{"formula": "SiO2 on InGaZnO4 (both amorphous)", "case": "O vacancy with 2 N in place of 2 O beside it (charge +2; 1.1 Å into the amorphous InGaZnO4 from the interface; nearest its centre are In at 1.8 Å, N at 2.4 Å and N at 2.4 Å) in a stack", "xc": "PBEsol on HSE06 geometries", "remark": "atoms' shifts narrowly missed their lab check; one small model of the interface; includes a wider rearrangement of the stack; an unsure alignment", "initial-state In 3d binding-energy shift caused by the defect (one atom 1.8 Å from the defect's centre) [eV]": 1.00, "initial-state O 1s binding-energy shift caused by the defect (one atom 2.5 Å from the defect's centre) [eV]": 0.56, "initial-state In 3d binding-energy shift caused by the defect (one atom 2.5 Å from the defect's centre) [eV]": 0.53, "initial-state Zn 2p binding-energy shift caused by the defect (one atom 2.5 Å from the defect's centre) [eV]": 0.14, "initial-state O 1s binding-energy shift caused by the defect (one atom 2.7 Å from the defect's centre) [eV]": 0.85, "initial-state O 1s binding-energy shift caused by the defect (one atom 3.1 Å from the defect's centre) [eV]": 0.81}